Computed values

At the DFT-HSE06 level, H_i near the interface of nitrided SiO2 with polar-face 4H-SiC (defect 3.5 Å deep in amorphous SiO2 from interface no. 1, nitridated SiO2 on the Si face of (0001) 4H-SiC, bonding to 1 C at net charge +1 and 1 Si at -1) (remark: one site in one model; one charge is only metastable; its depth differs with its charge; this method missed its lab check) shows a position of the +1/0 charge transition level relative to the valence-band maximum of 4H-SiC of 4.48 eV, a depth of the +1/0 charge transition level below the conduction band edge of 4H-SiC of -1.34 eV, a trap energy ET − EV for the +1/0 transition, with respect to the a-SiO2 valence band of 7.00 eV and a trap depth below the conduction band of amorphous SiO2, +1/0 transition of 0.47 eV.